1. (001) monoclinic Sr4AgTa3O12 surface (P21/c): DFT-r2SCAN (remark: perhaps lowered by a distortion) surface energy per unit area 0.66 J m⁻²
2. (102) tetragonal CdGa2SiP4 surface (I-42m): DFT-r2SCAN surface energy per unit area 0.85 J m⁻²